Within r²SCAN, substitutional La on an Si site near the amorphous La<sub>2</sub>O<sub>3</sub>/amorphous SiO<sub>2</sub> interface (z = 3.0 Å into a-SiO<sub>2</sub> (z = 0 at interface 1), bonding neighbors: 4 O) (remark: one site in one model; shallow levels aren't counted; includes a wider rearrangement of the stack) is found to have a stable charge state across the a-La<sub>2</sub>O<sub>3</sub> band gap of -1 e.